| compound | symmetry | theory | result |
|---|---|---|---|
| Ga4NiTb | #63 | r2SCAN | cell volume per atom 16.8 Å³ per atom |
| NaCu2VO4 | C2/c | r2SCAN | ρ 4.23 g/cm^3; formation energy ΔEcp relative to the most competing phases 68 meV atom⁻¹; cohesive energy Ec 4.80 eV/atom |